Within r2SCAN meta-GGA, Ca$_{2}$Au$_{4}$InGe$_{3}$ (space group P-4m2, No. 115) is found to have an Au 5d orbital occupancy per atom of 9.6, an occupied Au 5d band centre relative to E$_{F}$ of -5.14 eV, an In 5s orbital occupancy per atom of 1.3, an occupied In 5s band centre relative to E$_{F}$ of -5.74 eV, an In 5p orbital occupancy per atom of 2.3 and an occupied In 5p band centre relative to E$_{F}$ of -3.62 eV.
Within r2SCAN meta-GGA, Pd$_{4}$Zn$_{8}$In (space group Pmm2, No. 25) is found to have a ⟨q$_{Bader}$⟩(Pd) of -0.58 e, a ⟨q$_{Bader}$⟩(Zn) of 0.25 e and a ⟨q$_{Bader}$⟩(In) of 0.29 e.
Ta4Mo3 (space group I4/mmm) was studied in r2SCAN meta-GGA, where its ρλ figure of merit along the worst transport axis equals 9.80 ×10⁻¹⁶ Ω m².
CrVO3 (space group P1) was studied in r2SCAN+U, where its maximum spin moment within an atomic sphere equals 2.40 μ_B.
Sc$_{4}$PtC$_{2}$ (space group Cmcm, No. 63) was studied in r2SCAN meta-GGA, where its V/N equals 16.1 Å^3/atom.
Within r2SCAN meta-GGA, Ta$_{2}$V$_{3}$Si (space group R-3m, No. 166) is found to have a plasma frequency ω$_{p}$ of 3.32 eV, a root mean square (RMS) electron velocity on the Fermi surface of 2.68 ×10⁵ m/s, a resistivity–mean free path product (ρλ) of 12.8 ×10⁻¹⁶ Ω m², a minimum plasma energy ħω_p of 3.28 eV, a largest principal plasma frequency of 3.39 eV and a figure of merit ρλ along the optimal transport axis of 12.7 ×10⁻¹⁶ Ω m².
Within r2SCAN meta-GGA, Cr$_{2}$FeIr (space group Immm, No. 71) is found to have an electronic density of states at the Fermi level N(E$_{F}$) of 0.74 per eV per atom.
TiAuGa$_{2}$ (space group P4/mmm, No. 123) was studied in r2SCAN meta-GGA, where its compression modulus equals 131 GPa.
BaPt$_{2}$InSn (space group P2$_{1}$/m, No. 11) was studied in r2SCAN meta-GGA, where its ε$_{2}$^inter(0.5 eV) equals 70, its ε$_{2}$^inter(0.75 eV) equals 43, its ε$_{2}$^inter(1 eV) equals 34, its ε$_{2}$^inter(1.25 eV) equals 26, its ε$_{2}$^inter(1.5 eV) equals 25 and its ε$_{2}$^inter(2 eV) equals 16.
Within r2SCAN+rVV10, CaZnBr4 (space group Cmcm) is found to have a V$_{zz}$ at the Ca nucleus of -1.20 ×10²¹ V/m², an EFG asymmetry parameter η at the Ca site of 0.26, an unsigned quadrupole coupling constant (QCC) of Ca of 1.18 MHz, a maximum calcium nuclear quadrupole resonance (NQR) frequency of 0.251 MHz, a V$_{zz}$ at the Zn nucleus of -5.00 ×10²¹ V/m² and an EFG asymmetry parameter η at the Zn site of 0.30.
Ca$_{6}$Pd$_{3}$Pt (space group P2$_{1}$/m, No. 11) was studied in r2SCAN meta-GGA, where its shortest Pd–Pd bond length equals 2.83 Å, its shortest Ca–Pd distance equals 2.84 Å and its shortest Pd–Pt distance equals 2.84 Å.
Within r2SCAN meta-GGA, SnBiP$_{2}$ (space group R-3m, No. 166) is found to have a compression modulus of 78 GPa.
Within r2SCAN meta-GGA, Ba$_{2}$Pt$_{4}$Ge$_{3}$Bi (space group P-4m2, No. 115) is found to have a V/N of 22.2 Å^3/atom.
Within r2SCAN shifted to the HSE06 gap, Si$_{2}$BAs (space group I-42d, No. 122) is found to have a calculated onset–gap separation (E$_{onset}$ − E$_{gap}$) of 1.97 eV, an E$_{onset}$ (direct absorption, α = 10/μm) of 3.69 eV, an α$_{dir}$(589 nm) of 0.096 per μm and a theoretical maximum power conversion efficiency of a 0.5 μm thick solar cell from direct absorption of 1.9 %.
HfPd9Al2 (space group P4/mmm) was studied in r2SCAN meta-GGA, where its shortest Pd–Al distance equals 2.69 Å, its shortest Pd–Pd bond length equals 2.73 Å and its shortest Hf–Pd distance equals 2.78 Å.
Within r2SCAN+U, LiScVF6 (space group P42nm) is found to have a Sc 3d orbital occupancy per atom of 1.0, a normalized first moment of the occupied Sc 3d projected density of states about the VBM of -7.08 eV, a V 3d orbital occupancy per atom of 3.4, a normalized first moment of the occupied V 3d projected density of states about the VBM of -0.79 eV, a F 2p orbital occupancy per atom of 5.6 and a normalized first moment of the occupied F 2p projected density of states about the VBM of -6.39 eV.
Within r2SCAN meta-GGA, KAm$_{2}$NbO$_{6}$ (space group C2/m, No. 12) is found to have a V/N of 14.9 Å^3/atom.
LaMgRhSi2 (space group I-4m2) was studied in r2SCAN meta-GGA, where its compression modulus equals 109 GPa.
Within r2SCAN+rVV10, Ba$_{2}$Pd$_{5}$Bi$_{3}$ (space group Ibam, No. 72) is found to have a Ba 5p orbital occupancy per atom of 6.0, an occupied Ba 5p band centre relative to E$_{F}$ of -13.57 eV, a Pd 4d orbital occupancy per atom of 9.5, an occupied Pd 4d band centre relative to E$_{F}$ of -2.70 eV, a Bi 6s orbital occupancy per atom of 1.7 and an occupied Bi 6s band centre relative to E$_{F}$ of -11.27 eV.
Cs$_{2}$UAsSe$_{6}$ (space group P-3m1, No. 164) was studied in r2SCAN+rVV10, where its calculated electronic band gap E$_{g}$ with SOC included equals 0.00 eV.
Within r2SCAN meta-GGA, YHf3Pd12 (space group P4/mmm) is found to have an electronic density of states N(E$_{F}$) with SO coupling of 0.09 per eV per atom.
Within r2SCAN meta-GGA, WRh$_{2}$Pt (space group Ama2, No. 40) is found to have a V$_{zz}$ at the W nucleus of -7.81 ×10²¹ V/m² and an EFG asymmetry parameter η at the W site of 0.41.
Y$_{3}$RuGa$_{3}$ (space group C2/m, No. 12) was studied in r2SCAN meta-GGA, where its shear modulus μ equals 35.0 GPa, its Young modulus equals 91.8 GPa, its Poisson ratio equals 0.31, its mass per unit volume equals 6.25 g cm⁻³, its inverse volume compressibility equals 81.1 GPa and its Ranganathan–Ostoja-Starzewski anisotropy index equals 2.1.
Ni$_{4}$Rh$_{4}$Ga (space group I4/mmm, No. 139) was studied in r2SCAN meta-GGA, where its plasma frequency ω$_{p}$ equals 4.46 eV, its root mean square (RMS) electron velocity on the Fermi surface equals 2.76 ×10⁵ m/s, its resistivity–mean free path product (ρλ) equals 8.15 ×10⁻¹⁶ Ω m², its minimum plasma energy ħω_p equals 4.27 eV, its largest principal plasma frequency equals 4.81 eV and its figure of merit ρλ along the optimal transport axis equals 6.79 ×10⁻¹⁶ Ω m².